Calculated properties

the reaction Ru(CH3)Cp(CO)2* → RuCp(CO)2* + CH3* on Ru(0001) precovered with 10.1 O per nm², 1.59 nm² cell
functional: optB88-vdW//rev-vdW-DF2
remark: the same calculation in rev-vdW-DF2 missed its lab check on clean surfaces' barriers
activation energy (E$_{a}$) relative to the adsorbed reactant state: 0.89 eV

reaction Rh(MeCp)(chd)* → Rh(MeCp)* + chd* on Rh(111) precovered with 1.3 (MeCp) per nm², 1.57 nm² cell, chd: 1,3-cyclohexadiene
functional: r2SCAN+rVV10//rev-vdW-DF2
remark: the same calculation in rev-vdW-DF2 missed its lab check on clean surfaces' barriers; the barrier may be too high, as the path starts above the reactants' lowest state; the energy of spin polarization is rev-vdW-DF2's; the saddle is mainly another motion than the bond's breaking; the slab's lower magnetic state isn't used
activation energy (E$_{a}$) relative to the adsorbed reactant state: 1.39 eV
E$_{TS}$ relative to the gas-phase reactant: 0.06 eV

MoOCl$_{4}$* → MoCl$_{4}$* + O* on Mo(321) already carrying 5.4 × 10¹⁴ Al adatoms/cm², cell cross-section 1.11 nm^2
functional: rev-vdW-DF2
remark: this method missed its lab check on clean surfaces' barriers; an adsorbed state may be short-lived; it may split as it lands
activation energy (E$_{a}$) relative to the adsorbed reactant state: 0.44 eV